Simulation summary

gaseous Nb(NtBu)F, name: (tert-butylimido)fluoroniobium
functional: G0W0@ωB97X-D3(BJ)//ωB97X-D3(BJ)
remark: not checked against measurements
ionization energy of occupied level 13, counted from the highest, degenerate levels grouped: 14.5 eV
ionization energy of occupied level 14, counted from the highest, degenerate levels grouped: 15.2 eV
ionization energy of occupied level 15, counted from the highest, degenerate levels grouped: 15.4 eV
ionization energy of occupied level 16, counted from the highest, degenerate levels grouped: 17.5 eV
ionization energy of occupied level 17, counted from the highest, degenerate levels grouped: 22.3 eV
ionization energy of occupied level 18, counted from the highest, degenerate levels grouped: 22.6 eV

gaseous BCl2(AsH3), name: (arsine)dichloroboron
functional: G0W0@ωB97X-D3(BJ)//ωB97X-D3(BJ)
remark: not checked against measurements
ionization energy of occupied level 13, counted from the highest, degenerate levels grouped: 16.6 eV
ionization energy of occupied level 14, counted from the highest, degenerate levels grouped: 22.5 eV
ionization energy of occupied level 15, counted from the highest, degenerate levels grouped: 24.7 eV
ionization energy of occupied level 16, counted from the highest, degenerate levels grouped: 25.5 eV

gaseous FeI(CO), name: carbonyliodoiron
functional: G0W0@ωB97X-D3(BJ)//ωB97X-D3(BJ)
remark: not checked against measurements
ionization energy of occupied level 13, counted from the highest, degenerate levels grouped: 20.0 eV
ionization energy of occupied level 14, counted from the highest, degenerate levels grouped: 35.7 eV

gaseous Sb(CF3)2, name: bis(trifluoromethyl)antimony
functional: G0W0@ωB97X-D3(BJ)//ωB97X-D3(BJ)
remark: not checked against measurements
ionization energy of occupied level 13, counted from the highest, degenerate levels grouped: 23.4 eV
ionization energy of occupied level 14, counted from the highest, degenerate levels grouped: 23.6 eV
ionization energy of occupied level 15, counted from the highest, degenerate levels grouped: 38.1 eV
ionization energy of occupied level 16, counted from the highest, degenerate levels grouped: 40.7 eV

gaseous Ir(CO)(PMe3), name: carbonyl(trimethylphosphine)iridium
functional: G0W0@ωB97X-D3(BJ)//ωB97X-D3(BJ)
remark: not checked against measurements
ionization energy of occupied level 13, counted from the highest, degenerate levels grouped: 15.4 eV
ionization energy of occupied level 14, counted from the highest, degenerate levels grouped: 15.9 eV
ionization energy of occupied level 15, counted from the highest, degenerate levels grouped: 18.0 eV
ionization energy of occupied level 16, counted from the highest, degenerate levels grouped: 18.5 eV
ionization energy of occupied level 17, counted from the highest, degenerate levels grouped: 23.0 eV
ionization energy of occupied level 18, counted from the highest, degenerate levels grouped: 24.9 eV

gaseous Zr(NMe2)(OH), name: (dimethylamido)(hydroxo)zirconium
functional: G0W0@ωB97X-D3(BJ)//ωB97X-D3(BJ)
remark: not checked against measurements; a ground state's spin is unsure; spin-contaminated
ionization energy of occupied level 13, counted from the highest, degenerate levels grouped: 20.1 eV
ionization energy of occupied level 14, counted from the highest, degenerate levels grouped: 23.1 eV
ionization energy of occupied level 15, counted from the highest, degenerate levels grouped: 27.3 eV
ionization energy of occupied level 16, counted from the highest, degenerate levels grouped: 29.5 eV
ionization energy of occupied level 17, counted from the highest, degenerate levels grouped: 36.4 eV
ionization energy of occupied level 18, counted from the highest, degenerate levels grouped: 36.8 eV

gaseous RhCp(vtms), name: (cyclopentadienyl)(vinyltrimethylsilane)rhodium
functional: G0W0@ωB97X-D3(BJ)//ωB97X-D3(BJ)
remark: not checked against measurements
ionization energy of occupied level 13, counted from the highest, degenerate levels grouped: 13.8 eV
ionization energy of occupied level 14, counted from the highest, degenerate levels grouped: 13.8 eV
ionization energy of occupied level 15, counted from the highest, degenerate levels grouped: 14.1 eV
ionization energy of occupied level 16, counted from the highest, degenerate levels grouped: 14.3 eV
ionization energy of occupied level 17, counted from the highest, degenerate levels grouped: 14.9 eV
ionization energy of occupied level 18, counted from the highest, degenerate levels grouped: 15.9 eV

gaseous HfCl3(hmds), name: (bis(trimethylsilyl)amido)trichlorohafnium
functional: G0W0@ωB97X-D3(BJ)//ωB97X-D3(BJ)
remark: not checked against measurements
ionization energy of occupied level 13, counted from the highest, degenerate levels grouped: 13.6 eV
ionization energy of occupied level 14, counted from the highest, degenerate levels grouped: 14.0 eV
ionization energy of occupied level 15, counted from the highest, degenerate levels grouped: 14.4 eV
ionization energy of occupied level 16, counted from the highest, degenerate levels grouped: 14.9 eV
ionization energy of occupied level 17, counted from the highest, degenerate levels grouped: 15.1 eV
ionization energy of occupied level 18, counted from the highest, degenerate levels grouped: 15.6 eV

gaseous SnF2Cl, name: chlorodifluorotin
functional: G0W0@ωB97X-D3(BJ)//ωB97X-D3(BJ)
remark: not checked against measurements
ionization energy of occupied level 13, counted from the highest, degenerate levels grouped: 25.6 eV
ionization energy of occupied level 14, counted from the highest, degenerate levels grouped: 35.8 eV

gaseous W(CO)5(SMe2), name: pentacarbonyl(dimethyl sulfide)tungsten
functional: G0W0@ωB97X-D3(BJ)//ωB97X-D3(BJ)
remark: not checked against measurements
ionization energy of occupied level 13, counted from the highest, degenerate levels grouped: 15.3 eV
ionization energy of occupied level 14, counted from the highest, degenerate levels grouped: 15.7 eV
ionization energy of occupied level 15, counted from the highest, degenerate levels grouped: 15.7 eV
ionization energy of occupied level 16, counted from the highest, degenerate levels grouped: 16.0 eV
ionization energy of occupied level 17, counted from the highest, degenerate levels grouped: 16.2 eV
ionization energy of occupied level 18, counted from the highest, degenerate levels grouped: 16.4 eV

gaseous Ru(acac)(CO)2, name: (acetylacetonato)dicarbonylruthenium
functional: G0W0@ωB97X-D3(BJ)//ωB97X-D3(BJ)
remark: not checked against measurements
ionization energy of occupied level 13, counted from the highest, degenerate levels grouped: 14.5 eV
ionization energy of occupied level 14, counted from the highest, degenerate levels grouped: 14.7 eV
ionization energy of occupied level 15, counted from the highest, degenerate levels grouped: 15.1 eV
ionization energy of occupied level 16, counted from the highest, degenerate levels grouped: 15.1 eV
ionization energy of occupied level 17, counted from the highest, degenerate levels grouped: 15.3 eV
ionization energy of occupied level 18, counted from the highest, degenerate levels grouped: 15.4 eV

gaseous RuI(CO)2, name: dicarbonyliodoruthenium
functional: G0W0@ωB97X-D3(BJ)//ωB97X-D3(BJ)
remark: not checked against measurements
ionization energy of occupied level 13, counted from the highest, degenerate levels grouped: 16.9 eV
ionization energy of occupied level 14, counted from the highest, degenerate levels grouped: 19.6 eV
ionization energy of occupied level 15, counted from the highest, degenerate levels grouped: 20.4 eV
ionization energy of occupied level 16, counted from the highest, degenerate levels grouped: 35.4 eV

gaseous Mn(CO)3, name: tricarbonylmanganese
functional: G0W0@ωB97X-D3(BJ)//ωB97X-D3(BJ)
remark: not checked against measurements
ionization energy of occupied level 13, counted from the highest, degenerate levels grouped: 16.3 eV
ionization energy of occupied level 14, counted from the highest, degenerate levels grouped: 18.7 eV
ionization energy of occupied level 15, counted from the highest, degenerate levels grouped: 19.2 eV
ionization energy of occupied level 16, counted from the highest, degenerate levels grouped: 34.6 eV
ionization energy of occupied level 17, counted from the highest, degenerate levels grouped: 35.1 eV